Simulation summary

Q: What does rev-vdW-DF2 give for the reaction ZrCl4(gas) + 4 SiH4(gas) ⟶ ZrSi2(solid) + 2 SiCl2(gas) + 8 H2(gas) (remark: this method missed its lab check, putting depositions too far uphill)?
A: The reaction energy (electronic) is 2.67 eV, the ΔG at 200 °C with each gas at 1 bar is -0.36 eV, the ΔG at 300 °C with each gas at 1 bar is -0.92 eV and the ΔG at 400 °C with each gas at 1 bar is -1.50 eV.

Q: What does rev-vdW-DF2 give for the reaction Ni(dmap)2(g) + 2 AlH(CH3)2(g) → Ni(s) + 2 Al(dmap)(CH3)2(g) + H2(g) (dmap: 1-dimethylamino-2-propoxide) (remark: this method missed its lab check, putting depositions too far uphill)?
A: The reaction energy (electronic) is -4.97 eV, the ΔG at 200 °C with each gas at 1 bar is -4.60 eV, the ΔG at 300 °C with each gas at 1 bar is -4.55 eV and the ΔG at 400 °C with each gas at 1 bar is -4.49 eV.

Q: What does optB88-vdW//rev-vdW-DF2 give for the reaction Cu(hfac)(cod)(g) + 1/2 N2H4(g) → Cu(s) + Hhfac(g) + cod(g) + 1/2 NHNH(g) (Hhfac: hexafluoroacetylacetone (enol), cod: 1,5-cyclooctadiene, hfac: hexafluoroacetylacetonate) (remark: this method missed its lab check, putting depositions too far uphill)?
A: The reaction energy (electronic) is 0.75 eV, the ΔG at 200 °C with each gas at 1 bar is -0.17 eV, the ΔG at 300 °C with each gas at 1 bar is -0.35 eV and the ΔG at 400 °C with each gas at 1 bar is -0.51 eV.

Q: What does optB88-vdW//rev-vdW-DF2 give for the reaction Rh(MeCp)(chd)(g) + 33/4 O2(g) → Rh(s) + C6H6(g) + 6 CO2(g) + 9/2 H2O(g) (chd: 1,3-cyclohexadiene) (remark: this method missed its lab check, putting depositions too far uphill)?
A: The reaction energy (electronic) is -34.94 eV, the ΔG at 200 °C with each gas at 1 bar is -36.15 eV, the ΔG at 300 °C with each gas at 1 bar is -36.44 eV and the ΔG at 400 °C with each gas at 1 bar is -36.74 eV.